Relaxed structures from a DFT study of these cases:
- (tert-butyl)phosphine adsorbed on Ge(100)-(2×1), with one H on each dimer atom
- the reaction PH2(tBu) → PH(tBu)* + H* (PH2(tBu) = (tert-butyl)phosphine) on Ge(100)-(2×1), with one H on each dimer atom
- the reaction Ge-H* + PH2(tBu) → Ge-PH(tBu)* + H2 (PH2(tBu) = (tert-butyl)phosphine) on Ge(100)-(2×1), with one H on each dimer atom
- the reaction Ge-H* + PH2(tBu) → Ge-tBu* + PH3 (PH2(tBu) = (tert-butyl)phosphine) on Ge(100)-(2×1), with one H on each dimer atom
- the reaction PH2(tBu) → PH2* + tBu* (PH2(tBu) = (tert-butyl)phosphine) on Ge(100)-(2×1), with one H on each dimer atom

They can include metastable forms and reference structures, such as a clean host or a free molecule. Learned potentials proposed many of the starting structures, and made any amorphous part.

A slab (C4Ge56H35P), relaxed in r2SCAN+rVV10 with the first 32 atoms held:
96
Lattice="11.3135 0 0 0 11.3135 0 0 0 30" pbc="T T F"
H 3.677 0.848 6.007
H 9.331 0.846 6
H 4.808 1.98 6.007
H 10.467 1.982 6
H 0.846 3.674 6
H 6.505 3.677 6.007
H 1.982 4.811 6
H 7.637 4.808 6.007
H 3.674 6.503 6
H 9.334 6.505 6.007
H 4.811 7.639 6
H 10.465 7.637 6.007
H 0.848 9.334 6.007
H 6.503 9.331 6
H 1.98 10.465 6.007
H 7.639 10.467 6
Ge 2.828 0 6.937
Ge 8.485 0 6.937
Ge 0 2.828 6.937
Ge 5.657 2.828 6.937
Ge 2.828 5.657 6.937
Ge 8.485 5.657 6.937
Ge 0 8.485 6.937
Ge 5.657 8.485 6.937
Ge 1.414 1.414 8.352
Ge 7.071 1.414 8.352
Ge 4.243 4.243 8.352
Ge 9.899 4.243 8.352
Ge 1.414 7.071 8.352
Ge 7.071 7.071 8.352
Ge 4.243 9.899 8.352
Ge 9.899 9.899 8.352
Ge 11.291 0.02 9.757
Ge 8.505 2.807 9.758
Ge 2.807 2.852 9.758
Ge 0.025 5.635 9.758
Ge 5.632 5.679 9.758
Ge 2.85 8.461 9.758
Ge 8.464 8.507 9.758
Ge 5.678 11.293 9.758
Ge 4.244 1.418 11.085
Ge 7.064 4.24 11.083
Ge 9.905 7.074 11.081
Ge 1.413 9.896 11.083
Ge 9.899 1.414 11.25
Ge 1.421 4.248 11.256
Ge 4.238 7.067 11.257
Ge 7.07 9.899 11.251
Ge 2.829 -0.001 12.438
Ge 8.485 5.657 12.43
Ge 5.648 2.835 12.456
Ge 0.008 8.479 12.452
Ge 0.005 2.829 12.702
Ge 2.831 5.657 12.732
Ge 5.653 8.484 12.708
Ge 8.484 11.312 12.708
Ge 1.497 1.333 13.991
Ge 6.988 1.493 13.997
Ge 4.322 4.163 14.034
Ge 9.819 4.324 13.981
Ge 7.156 6.988 13.987
Ge 1.337 7.153 14.026
Ge 9.98 9.818 13.996
Ge 4.158 9.981 13.997
Ge 7.968 3.353 15.246
Ge 10.77 6.185 15.247
Ge 5.127 0.525 15.256
Ge 3.356 2.283 15.266
Ge 6.214 5.124 15.255
Ge 9.012 7.954 15.25
Ge 2.291 9.033 15.264
Ge 0.525 10.792 15.252
H 5.504 0.142 16.699
H 2.958 2.615 16.714
H 8.353 2.984 16.69
H 5.905 5.514 16.709
H 11.11 5.786 16.69
H 8.633 8.325 16.695
H 2.672 8.703 16.716
H 0.149 11.174 16.696
P 3.074 5.738 17.623
H 4.031 6.747 17.917
H 3.937 4.682 18.02
H 0.607 7.163 18.336
H 0.508 4.592 18.442
C 2.107 5.852 19.232
C 1.279 7.138 19.196
H 1.919 8.023 19.153
H 1.761 3.701 19.316
C 1.187 4.631 19.296
H 0.669 7.21 20.102
H 0.581 4.671 20.207
C 3.032 5.867 20.448
H 3.706 6.725 20.425
H 3.638 4.96 20.498
H 2.439 5.928 21.367

A slab (C4Ge56H35P), relaxed in r2SCAN+rVV10 with the first 32 atoms held:
96
Lattice="11.3135 0 0 0 11.3135 0 0 0 30" pbc="T T F"
H 3.677 0.848 6.007
H 9.331 0.846 6
H 4.808 1.98 6.007
H 10.467 1.982 6
H 0.846 3.674 6
H 6.505 3.677 6.007
H 1.982 4.811 6
H 7.637 4.808 6.007
H 3.674 6.503 6
H 9.334 6.505 6.007
H 4.811 7.639 6
H 10.465 7.637 6.007
H 0.848 9.334 6.007
H 6.503 9.331 6
H 1.98 10.465 6.007
H 7.639 10.467 6
Ge 2.828 0 6.937
Ge 8.485 0 6.937
Ge 0 2.828 6.937
Ge 5.657 2.828 6.937
Ge 2.828 5.657 6.937
Ge 8.485 5.657 6.937
Ge 0 8.485 6.937
Ge 5.657 8.485 6.937
Ge 1.414 1.414 8.352
Ge 7.071 1.414 8.352
Ge 4.243 4.243 8.352
Ge 9.899 4.243 8.352
Ge 1.414 7.071 8.352
Ge 7.071 7.071 8.352
Ge 4.243 9.899 8.352
Ge 9.899 9.899 8.352
Ge 11.292 0.022 9.759
Ge 2.806 2.849 9.758
Ge 8.507 2.807 9.758
Ge 0.021 5.635 9.757
Ge 5.635 5.681 9.758
Ge 2.851 8.464 9.758
Ge 8.461 8.507 9.758
Ge 5.679 11.29 9.757
Ge 4.241 1.41 11.082
Ge 7.072 4.245 11.082
Ge 9.898 7.071 11.083
Ge 1.417 9.9 11.086
Ge 9.899 1.414 11.253
Ge 1.414 4.243 11.251
Ge 4.244 7.075 11.255
Ge 7.068 9.897 11.255
Ge 5.655 2.828 12.436
Ge 8.485 5.659 12.447
Ge 0 8.484 12.442
Ge 2.832 11.31 12.452
Ge 0 2.828 12.71
Ge 2.828 5.659 12.708
Ge 5.656 8.486 12.723
Ge 8.483 11.312 12.71
Ge 1.496 1.334 14.001
Ge 6.987 1.498 13.992
Ge 4.324 4.161 13.989
Ge 9.819 4.324 14
Ge 7.153 6.987 14.011
Ge 1.332 7.153 13.998
Ge 9.98 9.815 13.998
Ge 4.162 9.982 14.022
Ge 5.123 0.55 15.261
Ge 3.355 2.309 15.257
Ge 7.954 3.357 15.252
Ge 6.185 5.114 15.253
Ge 10.788 6.185 15.26
Ge 9.025 7.95 15.262
Ge 2.285 9.016 15.262
Ge 0.526 10.785 15.256
H 5.512 0.212 16.708
H 2.982 2.69 16.699
H 8.329 2.977 16.696
H 5.777 5.467 16.69
H 11.168 5.809 16.703
H 8.668 8.331 16.709
H 2.631 8.63 16.71
H 0.146 11.16 16.7
H 5.744 8.045 16.937
H 4.775 9.307 17.71
C 5.663 8.682 17.823
H 6.535 9.342 17.842
H 7.005 6.344 18.395
P 4.145 6.684 18.958
C 5.604 7.859 19.112
C 6.871 7.012 19.249
H 3.119 7.641 19.188
H 7.747 7.667 19.301
H 6.85 6.406 20.157
H 4.577 9.411 20.24
H 4.136 6.236 20.308
C 5.474 8.793 20.313
H 6.34 9.462 20.362
H 5.427 8.233 21.248

A slab (C4Ge56H35P), relaxed in r2SCAN+rVV10 with the first 32 atoms held:
96
Lattice="11.3135 0 0 0 11.3135 0 0 0 30" pbc="T T F"
H 3.677 0.848 6.007
H 9.331 0.846 6
H 4.808 1.98 6.007
H 10.467 1.982 6
H 0.846 3.674 6
H 6.505 3.677 6.007
H 1.982 4.811 6
H 7.637 4.808 6.007
H 3.674 6.503 6
H 9.334 6.505 6.007
H 4.811 7.639 6
H 10.465 7.637 6.007
H 0.848 9.334 6.007
H 6.503 9.331 6
H 1.98 10.465 6.007
H 7.639 10.467 6
Ge 2.828 0 6.937
Ge 8.485 0 6.937
Ge 0 2.828 6.937
Ge 5.657 2.828 6.937
Ge 2.828 5.657 6.937
Ge 8.485 5.657 6.937
Ge 0 8.485 6.937
Ge 5.657 8.485 6.937
Ge 1.414 1.414 8.352
Ge 7.071 1.414 8.352
Ge 4.243 4.243 8.352
Ge 9.899 4.243 8.352
Ge 1.414 7.071 8.352
Ge 7.071 7.071 8.352
Ge 4.243 9.899 8.352
Ge 9.899 9.899 8.352
Ge 11.289 0.022 9.757
Ge 8.504 2.807 9.758
Ge 2.809 2.851 9.758
Ge 0.025 5.635 9.758
Ge 5.635 5.677 9.758
Ge 2.851 8.46 9.757
Ge 8.463 8.509 9.758
Ge 5.679 11.294 9.759
Ge 4.245 1.418 11.088
Ge 7.067 4.24 11.088
Ge 9.901 7.072 11.079
Ge 1.412 9.897 11.076
Ge 9.895 1.415 11.253
Ge 1.418 4.243 11.254
Ge 4.243 7.067 11.254
Ge 7.071 9.902 11.254
Ge 8.488 5.657 12.438
Ge 0 8.486 12.443
Ge 2.826 11.309 12.434
Ge 5.655 2.831 12.462
Ge 8.482 0.004 12.72
Ge -0.001 2.828 12.706
Ge 2.832 5.653 12.722
Ge 5.657 8.484 12.707
Ge 1.496 1.329 13.986
Ge 6.988 1.5 14.022
Ge 4.325 4.16 14.031
Ge 9.817 4.324 13.994
Ge 7.155 6.988 13.991
Ge 1.332 7.155 14.002
Ge 9.982 9.817 14.002
Ge 4.16 9.982 13.99
Ge 5.117 0.524 15.263
Ge 3.345 2.284 15.268
Ge 7.965 3.367 15.273
Ge 6.201 5.134 15.271
Ge 10.781 6.187 15.255
Ge 9.015 7.952 15.254
Ge 2.299 9.021 15.255
Ge 0.534 10.785 15.254
H 5.491 0.097 16.691
H 2.902 2.641 16.695
H 8.386 2.997 16.704
H 5.844 5.574 16.702
H 11.156 5.809 16.7
H 8.634 8.327 16.698
H 2.681 8.648 16.7
H 0.162 11.168 16.698
P 5.515 3.101 18.292
H 3.966 0.627 18.493
H 4.511 4.053 18.616
H 6.496 0.402 18.807
H 6.561 3.863 18.882
C 3.922 1.165 19.442
H 3.065 1.842 19.408
C 5.223 1.922 19.723
C 6.401 0.944 19.751
H 7.344 1.461 19.942
H 3.742 0.434 20.236
H 6.253 0.209 20.547
C 5.121 2.653 21.059
H 4.292 3.363 21.062
H 6.038 3.201 21.284
H 4.952 1.933 21.867

A slab (C4Ge56H35P), relaxed in r2SCAN+rVV10 with the first 32 atoms held:
96
Lattice="11.3135 0 0 0 11.3135 0 0 0 30" pbc="T T F"
H 3.677 0.848 6.007
H 9.331 0.846 6
H 4.808 1.98 6.007
H 10.467 1.982 6
H 0.846 3.674 6
H 6.505 3.677 6.007
H 1.982 4.811 6
H 7.637 4.808 6.007
H 3.674 6.503 6
H 9.334 6.505 6.007
H 4.811 7.639 6
H 10.465 7.637 6.007
H 0.848 9.334 6.007
H 6.503 9.331 6
H 1.98 10.465 6.007
H 7.639 10.467 6
Ge 2.828 0 6.937
Ge 8.485 0 6.937
Ge 0 2.828 6.937
Ge 5.657 2.828 6.937
Ge 2.828 5.657 6.937
Ge 8.485 5.657 6.937
Ge 0 8.485 6.937
Ge 5.657 8.485 6.937
Ge 1.414 1.414 8.352
Ge 7.071 1.414 8.352
Ge 4.243 4.243 8.352
Ge 9.899 4.243 8.352
Ge 1.414 7.071 8.352
Ge 7.071 7.071 8.352
Ge 4.243 9.899 8.352
Ge 9.899 9.899 8.352
Ge 11.292 0.023 9.758
Ge 8.509 2.807 9.758
Ge 2.804 2.85 9.758
Ge 0.021 5.633 9.758
Ge 5.637 5.679 9.758
Ge 2.85 8.465 9.757
Ge 8.463 8.505 9.759
Ge 5.677 11.291 9.758
Ge 4.236 1.411 11.082
Ge 7.077 4.245 11.084
Ge 9.898 7.067 11.085
Ge 1.416 9.903 11.084
Ge 9.903 1.418 11.256
Ge 1.408 4.238 11.255
Ge 4.242 7.071 11.251
Ge 7.072 9.9 11.251
Ge 5.655 2.828 12.431
Ge 0 8.486 12.439
Ge 2.822 0.004 12.454
Ge 8.494 5.649 12.457
Ge 8.488 0.001 12.707
Ge 11.312 2.828 12.73
Ge 2.824 5.655 12.704
Ge 5.658 8.486 12.708
Ge 1.493 1.333 14.025
Ge 6.985 1.496 13.987
Ge 4.323 4.161 13.984
Ge 9.821 4.321 14.035
Ge 7.153 6.992 13.997
Ge 1.331 7.153 13.993
Ge 9.984 9.819 13.996
Ge 4.162 9.979 14
Ge 6.175 5.132 15.247
Ge 5.131 0.53 15.251
Ge 3.372 2.299 15.251
Ge 7.926 3.361 15.254
Ge 10.786 6.202 15.268
Ge 9.015 7.96 15.255
Ge 2.302 9.006 15.256
Ge 0.537 10.767 15.264
H 5.514 0.16 16.696
H 3.032 2.699 16.694
H 8.232 2.974 16.709
H 5.802 5.497 16.695
H 11.182 5.871 16.716
H 8.638 8.343 16.698
H 2.671 8.618 16.7
H 0.153 11.099 16.714
P 11.073 2.747 17.611
H 10.112 1.731 17.86
H 10.194 3.792 18.001
H 2.21 1.306 18.363
H 2.311 3.869 18.503
H 0.875 0.435 19.129
C 1.514 1.318 19.205
C 0.688 2.606 19.24
C 1.613 3.821 19.342
H 1.046 4.756 19.364
H 2.097 1.232 20.127
H 2.199 3.761 20.264
H 10.373 1.72 20.38
C 11.048 2.577 20.432
H 10.442 3.483 20.479
H 0.304 2.501 21.365

A slab (C4Ge56H35P), relaxed in r2SCAN+rVV10 with the first 32 atoms held:
96
Lattice="11.3135 0 0 0 11.3135 0 0 0 30" pbc="T T F"
H 3.677 0.848 6.007
H 9.331 0.846 6
H 4.808 1.98 6.007
H 10.467 1.982 6
H 0.846 3.674 6
H 6.505 3.677 6.007
H 1.982 4.811 6
H 7.637 4.808 6.007
H 3.674 6.503 6
H 9.334 6.505 6.007
H 4.811 7.639 6
H 10.465 7.637 6.007
H 0.848 9.334 6.007
H 6.503 9.331 6
H 1.98 10.465 6.007
H 7.639 10.467 6
Ge 2.828 0 6.937
Ge 8.485 0 6.937
Ge 0 2.828 6.937
Ge 5.657 2.828 6.937
Ge 2.828 5.657 6.937
Ge 8.485 5.657 6.937
Ge 0 8.485 6.937
Ge 5.657 8.485 6.937
Ge 1.414 1.414 8.352
Ge 7.071 1.414 8.352
Ge 4.243 4.243 8.352
Ge 9.899 4.243 8.352
Ge 1.414 7.071 8.352
Ge 7.071 7.071 8.352
Ge 4.243 9.899 8.352
Ge 9.899 9.899 8.352
Ge 11.289 0.022 9.757
Ge 8.504 2.807 9.759
Ge 2.809 2.851 9.758
Ge 0.025 5.634 9.757
Ge 5.635 5.677 9.759
Ge 2.851 8.46 9.757
Ge 8.463 8.509 9.758
Ge 5.679 11.294 9.759
Ge 4.245 1.417 11.088
Ge 7.067 4.24 11.088
Ge 9.901 7.072 11.078
Ge 1.412 9.898 11.077
Ge 9.896 1.415 11.253
Ge 1.418 4.243 11.254
Ge 4.243 7.067 11.254
Ge 7.071 9.902 11.254
Ge 8.488 5.658 12.437
Ge 0 8.485 12.443
Ge 2.826 11.31 12.435
Ge 5.654 2.83 12.463
Ge 8.482 0.003 12.719
Ge 0.001 2.828 12.707
Ge 2.832 5.652 12.723
Ge 5.657 8.484 12.706
Ge 1.497 1.331 13.99
Ge 6.989 1.499 14.022
Ge 4.324 4.158 14.032
Ge 9.818 4.326 13.992
Ge 7.155 6.988 13.991
Ge 1.332 7.155 14.002
Ge 9.983 9.817 14.002
Ge 4.16 9.982 13.989
Ge 5.117 0.523 15.262
Ge 3.348 2.284 15.274
Ge 7.966 3.367 15.269
Ge 6.2 5.135 15.27
Ge 10.78 6.187 15.255
Ge 9.015 7.952 15.254
Ge 2.3 9.021 15.255
Ge 0.534 10.785 15.255
H 5.488 0.092 16.69
H 2.916 2.635 16.707
H 8.395 2.995 16.699
H 5.839 5.575 16.7
H 11.155 5.808 16.7
H 8.634 8.327 16.698
H 2.681 8.648 16.7
H 0.159 11.165 16.699
P 5.63 3.105 18.298
H 6.819 0.453 18.559
H 4.262 0.554 18.676
H 6.699 3.93 18.742
H 4.625 3.976 18.798
C 6.861 0.973 19.519
C 4.356 1.063 19.638
H 7.794 1.539 19.557
C 5.646 1.882 19.721
H 3.474 1.693 19.776
H 6.894 0.217 20.31
H 4.351 0.301 20.423
C 5.736 2.578 21.077
H 4.884 3.241 21.242
H 6.648 3.171 21.158
H 5.745 1.833 21.88

A slab (C4Ge56H35P), relaxed in r2SCAN+rVV10 with the first 32 atoms held:
96
Lattice="11.3135 0 0 0 11.3135 0 0 0 30" pbc="T T F"
H 3.677 0.848 6.007
H 9.331 0.846 6
H 4.808 1.98 6.007
H 10.467 1.982 6
H 0.846 3.674 6
H 6.505 3.677 6.007
H 1.982 4.811 6
H 7.637 4.808 6.007
H 3.674 6.503 6
H 9.334 6.505 6.007
H 4.811 7.639 6
H 10.465 7.637 6.007
H 0.848 9.334 6.007
H 6.503 9.331 6
H 1.98 10.465 6.007
H 7.639 10.467 6
Ge 2.828 0 6.937
Ge 8.485 0 6.937
Ge 0 2.828 6.937
Ge 5.657 2.828 6.937
Ge 2.828 5.657 6.937
Ge 8.485 5.657 6.937
Ge 0 8.485 6.937
Ge 5.657 8.485 6.937
Ge 1.414 1.414 8.352
Ge 7.071 1.414 8.352
Ge 4.243 4.243 8.352
Ge 9.899 4.243 8.352
Ge 1.414 7.071 8.352
Ge 7.071 7.071 8.352
Ge 4.243 9.899 8.352
Ge 9.899 9.899 8.352
Ge 11.292 0.022 9.759
Ge 2.806 2.849 9.758
Ge 8.507 2.808 9.757
Ge 0.02 5.635 9.758
Ge 5.635 5.681 9.758
Ge 2.852 8.464 9.757
Ge 8.462 8.507 9.759
Ge 5.679 11.289 9.757
Ge 4.242 1.409 11.082
Ge 7.072 4.246 11.083
Ge 9.896 7.07 11.084
Ge 1.418 9.9 11.083
Ge 9.898 1.416 11.252
Ge 1.412 4.243 11.251
Ge 4.245 7.075 11.255
Ge 7.068 9.897 11.256
Ge 5.657 2.826 12.435
Ge 0.002 8.484 12.438
Ge 8.482 5.66 12.453
Ge 2.832 11.31 12.452
Ge 8.484 0.001 12.709
Ge 11.311 2.83 12.712
Ge 2.827 5.659 12.706
Ge 5.657 8.486 12.724
Ge 1.494 1.333 14
Ge 6.989 1.5 13.996
Ge 4.325 4.161 13.984
Ge 9.816 4.325 14.006
Ge 7.152 6.989 14.019
Ge 1.33 7.152 13.998
Ge 9.982 9.816 13.99
Ge 4.162 9.982 14.021
Ge 5.123 0.55 15.26
Ge 3.355 2.308 15.25
Ge 7.953 3.358 15.263
Ge 6.181 5.112 15.256
Ge 10.785 6.188 15.263
Ge 9.028 7.956 15.259
Ge 2.286 9.016 15.263
Ge 0.525 10.783 15.255
H 5.504 0.214 16.711
H 2.983 2.691 16.694
H 8.325 2.976 16.705
H 5.783 5.46 16.696
H 11.167 5.817 16.707
H 8.688 8.362 16.7
H 2.637 8.629 16.71
H 0.142 11.158 16.698
H 5.698 7.96 16.926
H 6.612 9.309 17.62
C 5.752 8.652 17.772
H 4.852 9.273 17.755
H 4.549 6.27 18.462
P 7.364 6.808 19.054
C 5.84 7.909 19.107
C 4.621 6.999 19.272
H 3.708 7.603 19.26
H 8.332 7.826 19.273
H 4.652 6.456 20.219
H 6.749 9.587 20.151
C 5.893 8.919 20.251
H 4.984 9.531 20.251
H 7.342 6.425 20.424
H 5.962 8.42 21.22

A slab (C4Ge56H33P), relaxed in r2SCAN+rVV10 with the first 32 atoms held:
94
Lattice="11.3135 0 0 0 11.3135 0 0 0 30" pbc="T T F"
H 3.677 0.848 6.007
H 9.331 0.846 6
H 4.808 1.98 6.007
H 10.467 1.982 6
H 0.846 3.674 6
H 6.505 3.677 6.007
H 1.982 4.811 6
H 7.637 4.808 6.007
H 3.674 6.503 6
H 9.334 6.505 6.007
H 4.811 7.639 6
H 10.465 7.637 6.007
H 0.848 9.334 6.007
H 6.503 9.331 6
H 1.98 10.465 6.007
H 7.639 10.467 6
Ge 2.828 0 6.937
Ge 8.485 0 6.937
Ge 0 2.828 6.937
Ge 5.657 2.828 6.937
Ge 2.828 5.657 6.937
Ge 8.485 5.657 6.937
Ge 0 8.485 6.937
Ge 5.657 8.485 6.937
Ge 1.414 1.414 8.352
Ge 7.071 1.414 8.352
Ge 4.243 4.243 8.352
Ge 9.899 4.243 8.352
Ge 1.414 7.071 8.352
Ge 7.071 7.071 8.352
Ge 4.243 9.899 8.352
Ge 9.899 9.899 8.352
Ge 11.291 0.023 9.76
Ge 2.806 2.85 9.759
Ge 8.51 2.806 9.754
Ge 0.023 5.63 9.755
Ge 5.635 5.681 9.76
Ge 2.849 8.468 9.759
Ge 8.461 8.508 9.759
Ge 5.675 11.292 9.757
Ge 4.241 1.414 11.087
Ge 7.079 4.244 11.078
Ge 9.9 7.065 11.075
Ge 1.419 9.908 11.09
Ge 9.897 1.416 11.255
Ge 1.412 4.239 11.256
Ge 4.241 7.077 11.254
Ge 7.065 9.901 11.252
Ge 5.672 2.823 12.434
Ge 8.488 5.657 12.445
Ge 0.004 8.475 12.43
Ge 2.828 0.011 12.467
Ge 8.477 0.003 12.71
Ge 11.308 2.83 12.723
Ge 2.83 5.654 12.707
Ge 5.652 8.492 12.718
Ge 1.483 1.337 14.032
Ge 6.985 1.498 14.013
Ge 4.332 4.15 13.972
Ge 9.812 4.327 14.013
Ge 7.147 6.985 13.995
Ge 1.334 7.149 13.996
Ge 9.972 9.802 13.97
Ge 4.162 9.992 14.021
Ge 9.008 7.956 15.248
Ge 0.507 10.752 15.242
Ge 5.11 0.554 15.28
Ge 3.347 2.339 15.302
Ge 7.945 3.367 15.269
Ge 6.176 5.129 15.255
Ge 10.778 6.199 15.258
Ge 2.292 9.01 15.258
H 5.498 0.176 16.722
H 0.488 2.196 16.666
H 8.326 2.991 16.712
H 5.8 5.526 16.691
H 11.159 5.851 16.708
H 8.641 8.347 16.69
H 2.653 8.636 16.708
H 0.078 11.069 16.683
H 2.468 4.456 16.934
P 3.22 3.339 17.403
H 2.297 0.495 17.581
H 0.167 3.653 17.61
C 0.478 2.608 17.676
H 11.032 2.065 18.249
C 1.838 2.484 18.358
C 2.238 1.02 18.538
H 3.209 0.931 19.031
H 1.496 0.503 19.154
H 1.54 4.237 19.623
C 1.781 3.176 19.725
H 1.001 2.714 20.337
H 2.73 3.09 20.258

A slab (C4Ge56H32), relaxed in r2SCAN+rVV10 with the first 32 atoms held:
92
Lattice="11.3135 0 0 0 11.3135 0 0 0 30" pbc="T T F"
H 3.677 0.849 6.007
H 9.331 0.846 6
H 4.808 1.98 6.007
H 10.467 1.982 6
H 0.846 3.674 6
H 6.505 3.677 6.007
H 1.982 4.811 6
H 7.637 4.808 6.007
H 3.674 6.503 6
H 9.334 6.505 6.007
H 4.811 7.639 6
H 10.465 7.637 6.007
H 0.849 9.334 6.007
H 6.503 9.331 6
H 1.98 10.465 6.007
H 7.639 10.467 6
Ge 2.828 0 6.937
Ge 8.485 0 6.937
Ge 0 2.828 6.937
Ge 5.657 2.828 6.937
Ge 2.828 5.657 6.937
Ge 8.485 5.657 6.937
Ge 0 8.485 6.937
Ge 5.657 8.485 6.937
Ge 1.414 1.414 8.352
Ge 7.071 1.414 8.352
Ge 4.243 4.243 8.352
Ge 9.899 4.243 8.352
Ge 1.414 7.071 8.352
Ge 7.071 7.071 8.352
Ge 4.243 9.899 8.352
Ge 9.899 9.899 8.352
Ge 11.29 0.022 9.759
Ge 8.507 2.804 9.757
Ge 2.806 2.85 9.757
Ge 0.02 5.639 9.757
Ge 5.636 5.68 9.758
Ge 2.848 8.465 9.759
Ge 8.463 8.507 9.76
Ge 5.684 11.287 9.755
Ge 4.247 1.409 11.073
Ge 7.074 4.243 11.081
Ge 9.9 7.074 11.088
Ge 1.407 9.896 11.089
Ge 1.41 4.245 11.247
Ge 9.892 1.408 11.254
Ge 4.249 7.08 11.251
Ge 7.074 9.899 11.26
Ge 5.658 2.824 12.434
Ge 8.49 5.653 12.446
Ge 2.838 11.307 12.435
Ge 11.301 8.492 12.462
Ge 11.307 2.827 12.7
Ge 2.827 5.666 12.695
Ge 5.667 8.484 12.724
Ge 8.487 11.306 12.731
Ge 1.495 1.333 13.969
Ge 6.983 1.499 14.007
Ge 4.318 4.165 13.971
Ge 9.821 4.321 14.002
Ge 7.177 6.991 14.008
Ge 1.338 7.155 13.995
Ge 9.966 9.804 14.048
Ge 4.167 9.987 14.01
Ge 3.335 2.321 15.231
Ge 6.172 5.124 15.235
Ge 0.547 10.797 15.248
Ge 5.096 0.565 15.259
Ge 7.948 3.366 15.26
Ge 10.805 6.175 15.257
Ge 9.019 7.928 15.338
Ge 2.299 9.019 15.258
H 7.022 9.832 16.498
H 5.433 0.234 16.723
H 2.952 2.703 16.672
H 8.317 2.99 16.708
H 5.752 5.481 16.672
H 11.231 5.761 16.678
H 6.306 8.232 16.739
H 2.662 8.642 16.707
H 0.237 11.229 16.691
C 7.036 8.943 17.134
C 8.434 8.342 17.22
H 9.381 10.301 17.314
H 7.807 6.276 17.568
H 10.429 8.978 17.841
C 9.399 9.344 17.84
C 8.423 7.05 18.03
H 6.697 9.249 18.131
H 9.43 6.65 18.164
H 9.114 9.533 18.882
H 8.007 7.248 19.026
